AuK<sub>3</sub>Ge<sub>4</sub> (Pmmn, #59) by r²SCAN+SOC (remark: The undoped crystal's own electrons and holes change the coefficient by 10 μV/K or more up to 10¹⁸ per cm³ at 900 K, and the second set's often at heavier doping and lower temperature too. Those values hang on the gap, and on giving electrons and holes the same relaxation time. r2SCAN usually makes a gap too narrow. HSE06 gives these bands a gap of 1.13 eV) → intrinsic a-axis conductivity per unit relaxation time (σ<sub>a</sub>/τ) at T = 600 K 0.0014 ×10¹⁸ per Ω m s, intrinsic a-axis conductivity per unit relaxation time (σ<sub>a</sub>/τ) at T = 900 K 0.037 ×10¹⁸ per Ω m s, undoped electrical conductivity over relaxation time along the b axis at 600 K 0.00052 ×10¹⁸ per Ω m s, undoped electrical conductivity over relaxation time along the b axis at 900 K 0.015 ×10¹⁸ per Ω m s, intrinsic electrical conductivity in the c direction divided by the relaxation time at 600 K 0.0053 ×10¹⁸ per Ω m s, intrinsic electrical conductivity in the c direction divided by the relaxation time at 900 K 0.17 ×10¹⁸ per Ω m s
Al2GeTe (I-42d), at 600 K by r²SCAN+rVV10 → lattice thermal conductivity 10 W/m-K, lattice thermal conductivity without isotope scattering 11 W/m-K, lattice thermal conductivity including grain-boundary scattering (100 nm grains) 4.8 W/m-K, lattice thermal diffusivity 6.9 mm²/s, C<sub>V</sub>/V 1.52 MJ/(m³ K), heat-capacity-weighted anharmonic linewidth (% of frequency) 1.8
BiAgSCl<sub>2</sub> (Cmcm, #63) by HSE06+SOC → Seebeck coefficient at zero doping and T = 900 K -297 μV/K
Cr<sub>4</sub>MnAgS<sub>8</sub> (F-43m, #216), at 300 K by DFT (r2SCAN) → ω at 50% κ<sub>ph</sub> accumulation (100 nm grains) 62 cm-1, ω at 90% κ<sub>ph</sub> accumulation (100 nm grains) 188 cm-1